Computed values

When lithium tetrachlorogallate in I4̄, #82 is calculated with hybrid DFT (HSE06), the calculated smallest direct gap is 6.477 eV.